DFT results

| Compound | Method | R(Ru-C_LG) in the reactant, LG = leaving group [Å] | Total Mayer-Wiberg bond order to the leaving ligand | Compliance-based force constant of the bond that breaks [N/m] | q_Bader(LG), reactant (LG = leaving group) [e] | Electronic bond dissociation energy without fragment relaxation [kJ mol⁻¹] |
|---|---|---|---|---|---|---|
| gas-phase reaction Ru(CO)4(SMe2) → Ru(CO)3(SMe2) + CO | PBE0-D3(BJ) | 1.934 | 0.82 | 232 | -0.23 | 188 |